DFT results

Within r2SCAN, aluminum iodate (P63) is found to have an in-plane (ab) hole effective mass of 24 m0 and a hole effective mass along c of 4.8 m0. Within r2SCAN, Mg3Ir2PtIn3 (P-62m) is found to have a closest Mg–Pt contact distance of 2.65 angstrom, a closest Mg–Ir contact distance of 2.76 angstrom and a closest Ir–In contact distance of 2.85 angstrom.